SCAN+rVV10 predicts that orthorhombic Al1 As1 Ga4 P4 (space group Imm2, no. 44) (+4.5% shear, axes [100] and [010]) has a harmonic average of the effective mass of holes over crystal directions of 0.228 m_0.
r2SCAN+rVV10 gives orthorhombic ordered PbS₀.₂Te₀.₈ (space group Imm2, no. 44) a calculated minimum direct band gap of 0.920 eV.
PBEsol predicts that trigonal Bi2 Hg1 (space group P3̄m1, no. 164) has a cell length a of 4.499 Å, a c-axis lattice parameter of 5.301 Å, a crystal density of 11.05 g/cc and an average nearest-neighbor distance ⟨dNN⟩ of 3.134 Å.
MACE-MPA-0 (machine-learned potential) predicts that tetragonal Ni2 Rh1 W1 (space group I4/mmm, no. 139) (-1.5% (100) biaxial strain, out-of-plane dimension fixed) has an energy relative to the unstrained structure of 11.48 meV atom⁻¹ and an average in-plane stress (tensile positive) of -9.946 GPa.